DFT results

LDA predicts that Ca$_6$SbP$_5$ (#157) has an excess enthalpy over a mechanical mixture of P$\bar{6}$2m CaP and P$\bar{6}$2m CaSb of 38.93 meV/atom.